{"compound": "reaction Ru(CH2CHCHCH2)(PhEt)* → Ru(CH2CHCHCH2)* + PhEt* on Ru(10-15) precovered with 5.9 CO per nm²", "system": "1.69 nm² cell, PhEt: ethylbenzene", "method": "rev-vdW-DF2", "remark": "this method missed its lab check on clean surfaces' barriers; any barrier to entering the layer is left out; the saddle is mainly another motion than the bond's breaking", "energy of the transition state relative to the gas-phase reactant [eV]": -3.95}
{"compound": "zinc-blende GaAs", "system": "magnesium-on-gallium substitution next to a gallium antisite on the arsenic site (Mg_Ga–Ga_As), most stable configuration of each charge state", "method": "HSE06", "change in formation energy at a hydrostatic volume change of -1.5% (charge -1, Fermi level at the valence band top) [meV]": 81, "change in formation energy at a hydrostatic volume change of +1.5% (charge -1, Fermi level at the valence band top) [meV]": -87, "change in formation energy at -2% biaxial strain in the (001) plane in the most favourable orientation (charge -1, Fermi level at the valence band top) [meV]": -32, "change in formation energy at +2% biaxial strain in the (001) plane in the most favourable orientation (charge -1, Fermi level at the valence band top) [meV]": -311, "change in formation energy at -1% strain under uniaxial stress along [110] in the most favourable orientation (charge -1, Fermi level at the valence band top) [meV]": -80, "change in formation energy at +1% strain under uniaxial stress along [110] in the most favourable orientation (charge -1, Fermi level at the valence band top) [meV]": -102}
{"compound": "zinc-blende InP", "space_group": "F4̄3m, No. 216", "system": "phosphorus vacancy next to a sulfur-on-phosphorus substitution (V_P–S_P), charge +1, spin 1/2, about C1 symmetry, nucleus: P with 4 In at 2.54 to 2.58 Å, 6.43 Å from the atom with the most spin", "method": "HSE06", "remark": "this charge is never the stable one; the isotropic part lacks core polarization", "principal ³¹P hyperfine value (smallest in size) [MHz]": 112, "principal ³¹P hyperfine value (middle in size) [MHz]": 114, "principal ³¹P hyperfine value (largest in size) [MHz]": 161}
{"compound": "amorphous In-Ga-Zn oxide (In:Ga:Zn = 4:2:3)", "system": "O atom (bonded to 2 In, 1 Ga and 1 Zn; 3.57 Å from the defect) at an O vacancy (charge +2; the missing O was bonded to 1 In, 1 Ga and 1 Zn; nearest metals In at 2.3 Å, Zn at 2.7 Å, Zn at 2.7 Å, Ga at 3.2 Å and Ga at 3.4 Å)", "method": "HSE06 on r²SCAN geometries", "remark": "such values missed their lab check; a learned potential made the glass; includes a lasting rearrangement of the glass", "quadrupole coupling C_Q of ¹⁷O [MHz]": 3.39}
{"compound": "the reaction acac* + HCOOH* → Hacac* + HCOO* on Cu(111)", "system": "Hacac: acetylacetone (enol), acac: acetylacetonate", "method": "rev-vdW-DF2", "remark": "this method missed its lab check; no saddle, as the path falls straight to the products", "energy of the proposed path's top above the separately adsorbed reactants [eV]": 0.01}
{"compound": "rearranged form of fluorinated wurtzite ZnO(10-10), with F", "system": "recoil ejection of F from the surface, F atom 1.93 Å below the topmost atom, with 3 F-Zn bonds to the surface, 7.238 eV recoil along the outward surface normal, 1.34 nm² cell, 0 K, single trajectory", "method": "r²SCAN molecular dynamics", "gain in potential energy (at 6.35 fs) [eV]": 0.46, "gain in potential energy (at 13.07 fs) [eV]": 1.59, "gain in potential energy (at 19.28 fs) [eV]": 2.74, "gain in potential energy (at 27.92 fs) [eV]": 4.02, "gain in potential energy (at 38.43 fs) [eV]": 5.05, "gain in potential energy (at 49.03 fs) [eV]": 5.58}
{"compound": "the aqueous cleavage of the Ti-N bond of Ti(OOH)(OH)2-NHTi(OH)3 (a cluster model of titanium nitride in peroxide) by H2O2 (keeping its O-O bond)", "system": "3 further explicit waters, etchant at 1 mol/L, a path on which the metal first binds the new group", "method": "LC-ωPBE-D3(BJ)/SMD//B3LYP-D4", "remark": "this method missed its lab check; the vibrations don't confirm a saddle; includes the metal's uptake of water; the metal may hold too few waters; forms with a further bridge, which can be much lower, were left out", "Gibbs energy of the fourth transition state relative to the separated reactants (Ti-N breaks, 25 °C) [kJ/mol]": 2.9}
{"compound": "4H-SiC(0001) surface with each topmost Si atom terminated by one H atom", "system": "etch step (*C)3Si• + NF3(g) → (*C)3SiF + NF2(g) (the dangling bond taking F from NF3), 0.98 nm² supercell", "method": "RPBE//r²SCAN+rVV10", "remark": "not checked against measurements; on the hexagonally stacked one of this polytype's two terraces", "adsorption energy before reaction (negative if bound) [eV]": 0.05, "reaction energy (from the separated reactants to the separated products) [eV]": -3.66, "reaction energy (from the separated reactants to the adsorbed products, before desorption) [eV]": -3.60, "desorption energy of the gaseous product [eV]": -0.06}
{"compound": "amorphous In-Ga oxide (In:Ga = 1:5)", "system": "Ga atom (bonded to 5 O; 2.92 Å from the defect) at interstitial H (charge -1; as H on metal; nearest metals Ga at 1.6 Å, Ga at 2.3 Å, Ga at 2.4 Å, Ga at 2.9 Å and In at 3.2 Å)", "method": "LAK on r²SCAN geometries", "remark": "such values missed their lab check; a learned potential made the glass; usually not the lowest form at this charge", "quadrupole coupling C_Q of ⁷¹Ga [MHz]": 16.0}
{"compound": "clean (010) face of orthorhombic NiSi (Pnma, shortest axis b)", "system": "N atom (bonded to 2 C and Ta) of intact adsorbed Ta(NtBu)(NEt2)3, surface concentration Γ = 0.44 nm⁻²", "method": "RPBE ΔSCF on r²SCAN+rVV10 geometries", "remark": "its lab check passed, but had no case like this; the thin slab distorts; the surface is metastable, as it has a lower form", "core-level N 1s binding energy (from the Fermi level, calibrated to one measured line) [eV]": 398.60}
{"compound": "isolated Hf adatom on Ag(111) at an A step (square microfacet)", "method": "transition-state theory on r²SCAN+rVV10", "remark": "this method missed its lab check on barriers; the adatom is metastable, as it's lower once it enters or rearranges the surface", "rate per path of descending the step by a hop (25 °C) [s⁻¹]": 0.39, "rate per path of descending the step by a hop (100 °C) [s⁻¹]": 140, "rate per path of descending the step by a hop (250 °C) [s⁻¹]": 110000, "rate per path of descending the step by a hop (400 °C) [s⁻¹]": 4.6e+06}
{"compound": "amorphous InGaZnO4 of low density (5.53 g/cm³)", "system": "O atom (bonded to 2 In and 2 Zn; 2.74 Å from the defect) at an O vacancy holding one H (charge -1; as H on metal; the missing O was bonded to 3 In and 1 Zn; nearest metals Zn at 2.1 Å, In at 2.3 Å, In at 2.5 Å, In at 2.5 Å and In at 2.8 Å)", "method": "LAK on r²SCAN geometries", "remark": "such values missed their lab check; a learned potential made the glass; it may ionize in a larger cell; metals trap two of the electrons, and in HSE06 such forms are almost never as stable as charge +1; the sign means little, as η is near 1", "quadrupole coupling C_Q of ¹⁷O [MHz]": 1.13}
{"compound": "a-InGaZnO (In:Ga:Zn = 1:4:1)", "system": "Ga atom (bonded to 4 O at 1.80 to 1.84 Å), pristine, quenched model 4", "method": "r2SCAN", "remark": "such values missed their lab check; a learned potential made the glass", "quadrupole coupling C_Q of ⁷¹Ga [MHz]": 12.3, "field-gradient asymmetry η": 0.58}
{"compound": "rutile GeO2", "space_group": "P42/mnm", "system": "As on Ge's site next to a vacancy of O, charge 0, spin 1/2, about Cs symmetry, nucleus: Ge with 5 O at 1.87 to 1.96 Å, with the most spin", "method": "DD-PBE0 on HSE06 geometries", "remark": "this charge is never the stable one", "quadrupole coupling eQVzz/h of ⁷³Ge [MHz]": 28.7, "net spin on the atom (in its Voronoi cell) [electrons]": 0.403}
{"compound": "a-InGaZnO (In:Ga:Zn = 1:3:6)", "system": "O atom (bonded to 1 Ga and 3 Zn; 3.45 Å from the defect) at interstitial H (charge -1; as a hydroxyl; nearest metals Zn at 2.6 Å, Zn at 2.7 Å, Zn at 2.9 Å, Ga at 3.0 Å and In at 3.2 Å)", "method": "r2SCAN", "remark": "not checked against measurements; a learned potential made the glass; it may ionize in a larger cell; metals trap two of the electrons, and in HSE06 such forms are almost never as stable as charge +1; without the cell's charged background, about 0.2 eV higher per unit of positive charge; with the core hole its sign may differ", "initial-state O 1s binding-energy shift (relative to its element's mean in the defect-free film) [eV]": 0.26, "initial-state O 1s binding-energy shift (relative to the same atom without the defect) [eV]": -0.05}
{"compound": "titanium carbide (TiC)", "space_group": "Fm3̄m, No. 225", "system": "S at a vacancy trap on the C sublattice, S coordinated by 6 Ti, vacancy formation energy included, S from H₂S releasing H₂, removed C referenced to elemental C", "method": "PBEsol on rescaled r²SCAN geometries", "remark": "not checked against measurements", "solution energy (without zero-point energy) [eV]": -0.15, "solution energy (with zero-point energy from r2SCAN) [eV]": -0.21}